Computed values

crystal; symmetry; theory; long-wavelength index of refraction; ε_inf; index of refraction n for 589 nm light; Δn(λ → ∞); optical anisotropy Δn (589 nm); Abbe's number
C9H10NO9Tb; No. 2; r2SCAN+rVV10 shifted to the HSE06 gap; 1.70; 2.90; 1.75; 0.244; 0.289; 21